First-principles data

Calculations on NiFe (#166) with PBEsol yield a formation energy of 0.01 eV/atom.